First-principles data

| compound | symmetry | system | method | result |
|---|---|---|---|---|
| (110) F8 Zn2 Zr1 surface | C2/m, #12 | film thickness 11.2 Å | PBEsol | calculated bandgap energy 4.56 eV |
| Al3 Ni3 Pt1 Ru1 | Amm2, #38 | - | HSE06 | volume per atom 12.4 Å³/atom |
| KNa2NiO2 | I4/mmm | Mn substituting for Ni, 1 in 5 | r2SCAN | cell spin magnetic moment 8 μ_B |
| Zn6S5Se | P1 | neutral S interstitial, 36-atom cell, from the pure elements | r2SCAN | E_form 2.29 eV |
| Mg2 Si2 Y1 | P4/mmm, #123 | neutral Si-on-Mg antisite (site 2 of 2), supercell of 30 atoms | LDA | density of states within about 0.4 eV of the Fermi energy 0.388 states/eV per atom |
| Ca2 H6 Ru1 | Fm3̄m, #225 | - | HSE06 | E_form -0.73 eV/atom |
| Fe1 In8 N8 Ti15 | P3m1, #156 | - | r2SCAN | unit cell dimension a 6.166 Å; length of lattice vector c 13.89 Å |
| Ga7 Pt2 Sc1 | Fmmm, #69 | - | MS-PBEl | density of states within about 0.4 eV of the Fermi energy 0.269 states/eV per atom |